Computed values

At the PBEsol on HSE06 geometries level, a Sb-on-Ga substitution (Sb_Ga) in monoclinic InGaZnO4 (IGZO) (space group P2/m) (Ga and Zn ordered in rows, charge +1, spin 1/2, about Cs symmetry) (remark: this charge is never the stable one) shows a net spin on all the Ga atoms of 0.05 electrons, a net spin on all the In atoms of 0.03 electrons, a net spin on all the O atoms of 0.65 electrons, a net spin on all the Sb atoms of 0.23 electrons and a net spin on all the Zn atoms of 0.05 electrons.
At the r2SCAN on HSE06 geometries level, a Ga self-interstitial (Ga_i) in monoclinic gallium oxide (charge +2, spin 1/2, about Cs symmetry) (remark: this charge is never the stable one) shows a net spin on all the Ga atoms of 0.49 electrons and a net spin on all the O atoms of 0.51 electrons.
At the HSE level, the H–vacancy complex (H_i–V_Ga) in alpha-gallium nitride (charge 0, spin 1, about Cs symmetry) shows a net spin on all the Ga atoms of -0.03 electrons, a net spin on all the H atoms of 0.01 electrons and a net spin on all the N atoms of 2.02 electrons.